Simulation summary

the gas-phase dissociative electron attachment e⁻ + Ti(vinyl)Cl3 → TiCl3 + C2H3⁻ was studied in B2GP-PLYP-D3(BJ)//ωB97X-D3(BJ) (remark: not checked against measurements), where its thermochemical threshold energy at 0 K equals 2.13 eV.
The reaction O-[C3H9Si]* + WF6 → O-WF5* + [C3H9Si]F at a full inhibitor layer of (dimethylamino)trimethylsilane (bound by SiMe3(NMe2) + H* → SiC3H9* + C2H7N; 2.8 per nm²), less one molecule per cell, on amorphous SiO₂ with 4.1 OH/nm² (1.45 nm² cell, gas at 10 Pa) was studied in transition-state theory on optB88-vdW//r2SCAN+rVV10 (remark: not checked against measurements; one patch of a glass that a learned potential made; the slab has a lower form; with estimated vibrations), where its log10 of the rate constant of the reaction from the adsorbed state in s⁻¹ (400 °C) equals -3.0.
Within rev-vdW-DF2, CH₃C(CH)(CH₃)NH₂(ads) → CH₃C(C)(CH₃)NH₂(ads) + H(ads) on the Co(0001) surface is found to have a C-H distance in the transition state (breaking bond) of 1.62 Å, a magnitude of the transition state's imaginary frequency (rigid slab) of 697 cm-1, a net Bader charge on the adsorbate in the transition state of -0.45 e and a zero-point correction to the forward barrier of -0.12 eV.
One He atom in phosphosilicate glass with one P to eight Si (modelled as Si32P4O74) (at one cell's bottleneck, in a ring of 6 Si and 6 O atoms, centred 2.11 Å from the nearest atom of the undisturbed glass, closest contact He to O 2.29 Å) was studied in rev-vdW-DF2 on r2SCAN+rVV10 geometries (remark: not checked against measurements; the glass is a bond-switching model), where its barrier to permeation (highest point of the easiest path through the glass, relative to the free gas) equals 0.33 eV and its barrier to diffusion (highest point of the easiest path through the glass, relative to the lowest site) equals 0.40 eV.
Within r2SCAN-D4//PBE0-D3(BJ), the gas-phase reaction Co(CO)2(NO)(SMe2) → Co(CO)2(NO) + Me2S (remark: this method missed its lab check; the program warned about an electronic state) is found to have a bond dissociation enthalpy at 298 K of 138.9 kJ/mol.
An O atom (bonded to 2 Ga and 1 Zn; 3.72 Å from the defect) at an O vacancy holding one H (charge +1; as H on metal; the missing O was bonded to 2 Ga and 1 Zn; nearest metals Ga at 1.8 Å, Zn at 1.8 Å, Ga at 2.9 Å, Zn at 3.8 Å and Ga at 3.9 Å) in amorphous InGaZnO₄ was studied in r²SCAN (remark: not checked against measurements; a learned potential made the glass; without the cell's charged background, about 0.2 eV higher per unit of positive charge; with the core hole its sign may differ), where its initial-state O 1s binding-energy shift (relative to its element's mean in the defect-free film) equals 0.27 eV and its initial-state O 1s binding-energy shift (relative to the same atom without the defect) equals -0.03 eV.
Within r2SCAN+rVV10, the band of the Ge-O stretch of O bonded to Ge and Hf (mixed with the Hf-O stretch of O bonded to Ge and Hf; one mode per cell) at the reacting site after the step O-H* + Hf(NEtMe)4 → O-Hf(NEtMe)3* + HNEtMe on Ge(100)-(2×1) surface made up of H–Ge–Ge–OH dimers with all OH groups on one side of the row (1.3 nm² cell) (remark: the product may have lower forms) is found to have a mean length of the stretching bonds of 1.770 Å, a Cartesian force constant between the bond's two atoms (along the bond) of 19.4 eV/Å² and a share of the named motion in the band of 43 %.
Within TASK, V_Si near the interface of SiO₂ on the polar faces of 4H-SiC (0.7 Å into the 4H-SiC from interface 1, the Si face, (0001), of 4H-SiC against SiO2, at a site bonded to 3 C + 1 O) (remark: one site in one model; a metastable level in HSE06; the defect moves or rebonds away from this site; includes a wider rearrangement of the stack; its rebonding leaves an atom further out short of a bond; a broken-symmetry spin state; the same calculation in HSE06 missed its lab check) is found to have a transition level above valence band of 4H-SiC (0/-1) of 1.40 eV.
A C atom (bonded to 3 H and Si; C-Si 1.86 Å) of intact adsorbed SiMe3(OMe) on clean α-Al₂O₃(0001) surface (coverage 0.73 per nm²) was studied in r2SCAN+rVV10 (remark: at best metastable, as a reacted form is lower), where its bond length C-H equals 1.09 Å and its height above the adsorbate-free surface's top heavy atom equals 5.0 Å.
Within r2SCAN ΔSCF, a Mo atom (bonded to 1 O at 2.08 Å and 8 Mo at 2.56 to 3.20 Å; in the electrode's outer plane) in a stack of amorphous Al₂O₃ film with Mo(110) top and bottom electrodes and 6.2 × 10¹⁴ cm⁻² of extra oxygen (remark: atoms' shifts narrowly missed their lab check; one small model of the interface; the stack has a lower, rebuilt form) is found to have a core-level Mo 3d5/2 binding energy (from the Fermi level, calibrated to one measured line) of 228.07 eV and a core-level Mo 3d binding-energy shift (relative to the mean line inside the electrode) of 0.00 eV.
Within CCSD(T)//ωB97X-D3(BJ), the H-loss channel forming TiF₃⁻ in DEA to gaseous TiHF₃ (remark: not checked against measurements; spin-contaminated) is found to have a thermochemical threshold energy at 0 K of 1.43 eV.
wurtzite GaN co-doped with Zn (6.25% of cation sites) and W (2.08% of cation sites) (stress-free, one quasi-random Ga44Zn3WN48 cell) was studied in r2SCAN+rVV10, where its mean Born effective charge of Ga (perpendicular to c) equals 2.67 e, its mean Born effective charge of Ga (along c) equals 2.79 e, its mean Born effective charge of Zn (perpendicular to c) equals 1.91 e, its mean Born effective charge of Zn (along c) equals 2.01 e, its mean Born effective charge of W (perpendicular to c) equals 3.36 e and its mean Born effective charge of W (along c) equals 4.48 e.
Ni on Si's site in 4H-SiC in P63mc (4H polytype, charge -2, spin 1, on the hexagonal site of Si, about C3v symmetry, nucleus: Ni with 4 C at 2.01 to 2.03 Å, part of the defect and with the most spin) was studied in DD-PBE0 on HSE06 geometries (remark: transition-metal guests' couplings missed their lab check; the orbital term is left out, and may be large), where its axial ⁶¹Ni hyperfine coupling b (A∥ = a + 2b) equals 18.9 MHz.
Within B2GP-PLYP-D3(BJ)//ωB97X-D3(BJ), the gas-phase dissociative electron attachment e⁻ + SiH(OEt) → SiH + OEt⁻ (remark: not checked against measurements) is found to have a thermochemical threshold energy at 0 K of 3.03 eV.
the gas-phase dissociation tBuCHO → (CH3)2CCHO + CH3 (parent molecule: 2,2-dimethylpropanal) was studied in r2SCAN-D4//ωB97X-D3(BJ) (remark: not checked against measurements), where its bond dissociation energy at 0 K equals 2.70 eV.
Y,Gd-codoped t-ZrO₂ (P42/nmc) with 6.25% Y and 6.25% Gd on the cation sublattice and 3.12% of O sites vacant for charge compensation (stress-free, one quasi-random Zr28Y2Gd2O62 cell) was studied in LDA (remark: the same calculation in r2SCAN+rVV10 missed its lab check), where its mean static permittivity (at fixed strain) equals 33.2, its lowest principal static permittivity (at fixed strain) equals 28.5, its middle principal static permittivity (at fixed strain) equals 34.7 and its highest principal static permittivity (at fixed strain) equals 36.4.
Within r²SCAN, fluorine substituting for oxygen in amorphous indium gallium zinc oxide (In:Ga:Zn = 2:3:1) (at an O site originally bonded to Ga at 1.87 Å, In at 2.12 Å, In at 2.14 Å, Fermi level at the conduction band minimum, against ½F2 and ½O2) (remark: a learned potential made the glass; not checked against measurements; one site in one model) is found to have a formation energy (charge +1) of -1.32 eV.
a 2-atom copper nucleus on the clean distorted cubic TaN(100) surface (unreacted with the surface) was studied in PBEsol (remark: the same calculation in r2SCAN+rVV10 missed its lab check; the heaped form may be barely stable, or a saddle; a soft, vacancy-free slab, unlike the real crystal), where its energy of the heaped or upright form less the flat-lying form equals 0.92 eV.
Within harmonic transition-state theory on rev-vdW-DF2, the decomposition of adsorbed Nb(N(CH₃)₂) to an adsorbed Nb atom and adsorbed N(CH₃)₂ on the Si-terminated (101̄2) surface of NbSi₂ (remark: this method missed its lab check on barriers; the surface itself rearranges) is found to have a log10 of the backward rate constant in s⁻¹ (300 °C, per site at unit coverages) of 6.0.
An O atom (of a hydroxyl; neighbours Ga at 1.85 Å (which has 4 O), Ga at 1.97 Å (5 O); H at 1.019 Å; 1.02 Å from the defect) at interstitial H (charge -1; as a hydroxyl; nearest metals Ga at 2.5 Å, Ga at 2.5 Å, Ga at 2.7 Å, Ga at 3.0 Å and Ga at 3.1 Å) in amorphous In-Ga mixed oxide with a molar In-to-Ga ratio of 1:5 was studied in r²SCAN (remark: such values missed their lab check; a learned potential made the glass; metals trap two of the electrons, and in HSE06 such forms are almost never as stable as charge +1; includes a lasting rearrangement of the glass), where its quadrupole coupling C_Q of ¹⁷O equals 6.61 MHz and its field-gradient asymmetry η equals 0.42.
an N dangling bond (backed by three Ga) with added F near the interface of Al2O3 on GaN(0001) (1.3 Å into the GaN from interface 2, the N face, (000-1), of GaN against Al2O3) was studied in HSE06 (remark: one site in one model; the site was built around H, so may be tight; a lower structure may be missing; the passivant doesn't stay bonded at the defect; the defect moves or rebonds away from this site; not checked against measurements), where its passivation reaction energy (negative if exothermic) exchanging atoms with F2 molecules (Fermi level at mid-gap of GaN) equals -1.53 eV and its passivation reaction energy (negative if exothermic) from HF, releasing 1/2 H2 (Fermi level at mid-gap of GaN) equals 1.37 eV.
the aqueous half-reaction [Mo(OH)4(H2O)2] + H⁺ + e⁻ ⇌ [Mo(OH)3(H2O)3] was studied in r2SCAN-D4/SMD//B3LYP-D4 with no outer waters (remark: the same calculation in ωB97M-V/SMD missed its lab check; the method's mean absolute error on like measurements is 0.26 V), where its standard reduction potential vs SHE equals -0.78 V.
Within LDA, polar orthorhombic ZrO₂ (space group Pca2_1) with 3.12% of the cations replaced by Sc and 3.12% by Ta (stress-free, one quasi-random Zr30ScTaO64 cell, single domain, axis 1 the long one and 3 along the polarization as counted from fluorite) (remark: not checked against measurements) is found to have an elastic constant C44 of 87 GPa, an elastic constant C55 of 93 GPa and an elastic constant C66 of 131 GPa.
CH₂CH₂OH(ads) → CH₂CHOH(ads) + H(ads) on the Ru(0001) surface was studied in rev-vdW-DF2 (remark: not checked against measurements), where its reaction energy (each species adsorbed separately) equals -0.39 eV.